{"formula": "rhombohedral Sb", "case": "(11-20) surface, t_film = 4.4 Å", "xc": "optB88-vdW", "density of states N(E) averaged over approximately EF ± 0.2 eV [states/eV per atom]": 0.298}
{"formula": "Co12MoNbTa2", "sg": "Imm2", "xc": "PBE", "Mo–neighbour distance averaged over the 12 closest atoms [Å]": 2.563}
{"formula": "CoNiCu", "sg": "P3m1", "case": "neutral Co vacancy, 27-atom cell, from the pure elements", "xc": "MACE-MPA-0 (machine-learned potential)", "defect formation energy [eV]": 1.4}
{"formula": "In2CaSi2", "sg": "P4mm", "xc": "TPSS", "remark": "doubtful", "density of states N(E) averaged over approximately EF ± 0.4 eV [states/eV per atom]": 0.181}
{"formula": "YAlO3", "sg": "R-3c", "xc": "GW (G₀W₀@PBE)", "theoretical VBM–CBM gap [eV]": 7.1}
{"formula": "Ni2FeO4", "sg": "Fd-3m", "xc": "PBE", "remark": "doubtful", "volume per atom [Å^3/atom]": 10}
{"formula": "Li2Mo6P3Cl3", "sg": "Pm", "case": "neutral Cl-on-Mo antisite (site 2 of 6), 28-atom cell", "xc": "PBEsol", "theoretical energy of the lowest unoccupied state relative to the highest occupied state [eV]": 0.000}
{"formula": "In2CuAgS4", "sg": "I-4", "case": "neutral Ag vacancy, 32-atom supercell, elemental reference states", "xc": "PBE", "defect formation energy [eV]": 0.7}
{"formula": "Ga2In4Se5S", "sg": "Cm", "xc": "PET-MAD-S 1.6+D3(BJ) (machine-learned potential)", "volume per atom [Å^3/atom]": 27}
{"formula": "Mg3P2", "sg": "P-3m1", "case": "(11-20) surface, t_film = 10.3 Å", "xc": "PBE0@PBE", "theoretical lowest direct band-gap energy E_dir [eV]": 2.151, "expt.": "bulk Mg3P2 (Ia-3): band gap = 1.6 eV (approximate value)"}
{"formula": "phenacite-type Ge3N4", "case": "(0001) surface, t_film = 6.2 Å", "xc": "PBEsol", "surface energy per unit area [J m-2]": 2.1}
{"formula": "ZnO", "sg": "F-43m", "case": "(110) surface, t_film = 4.8 Å", "xc": "PBEsol+D3", "surface energy per unit area [J m-2]": 1.6}
{"formula": "Sn3SiGe8", "sg": "P31m", "xc": "r²SCAN", "density of states N(E) averaged over approximately EF ± 0.4 eV [states/eV per atom]": 0.081, "SnGe3–SnSi3 mixing energy (P3m1 endmembers as reference) [meV atom⁻¹]": 5.507}
{"formula": "FeBC", "sg": "P63mc", "xc": "PBE", "volume per atom [Å^3/atom]": 8}
{"formula": "Bi3SbTe6", "sg": "Pm", "xc": "HSE06@PBE", "theoretical VBM–CBM gap [eV]": 0.7}
{"formula": "NiDySb", "sg": "F-43m", "xc": "r²SCAN", "magnetization M [Bohr magnetons per atom]": 1.7}
{"formula": "sphalerite (ZnS)", "case": "(110) surface, t_film = 7.6 Å", "xc": "r²SCAN", "average nearest-neighbour interatomic distance [Å]": 2.272, "vertical distance between the film's topmost and bottommost nuclei [Å]": 6.003, "minimum distance between any two atoms [Å]": 2.256}
{"formula": "AgSbS3", "sg": "C2/m", "xc": "MS2", "remark": "doubtful: it includes the strain energy of another functional's geometry", "ΔHf [eV atom⁻¹]": 0.0}
{"formula": "CdZnCs2Cl3Br3", "sg": "P3m1", "xc": "PET-OMAD-S (machine-learned potential)", "polycrystalline shear modulus in the Voigt-Reuss-Hill approximation [GPa]": 5.03, "polycrystalline Young's modulus (Hill) [GPa]": 13.44, "frequency of the highest optical mode at Γ in the computed cell [1/cm]": 244.8, "Cs2Cd2Cl3Br3–Cs2Zn2Cl3Br3 mixing energy (P-6m2 endmembers as reference) [meV atom⁻¹]": 3.240}
{"formula": "HfZrSe4", "sg": "C2/m", "xc": "r2SCAN+D3(BJ)", "avg. interlayer spacing [Å]": 6.182}
{"formula": "YBr", "sg": "P-3m1", "case": "La substituting for Y, 5.56% La", "xc": "rVV10", "density of states N(E) averaged over approximately EF ± 0.4 eV [states/eV per atom]": 0.977}
{"formula": "FeSi-type RuGe", "case": "(001) surface, t_film = 7.2 Å", "xc": "revPBE", "vacuum work function [eV]": 4.4}
{"formula": "Bi3MgLi4", "sg": "I4/mmm", "xc": "PBE", "compression modulus [GPa]": 31}
{"formula": "HfZrS3Se", "sg": "P3m1", "case": "As at the Se position, on 1 of 4 sublattice sites", "xc": "PBE+D3(BJ)", "energy of substitution [eV]": 2.1}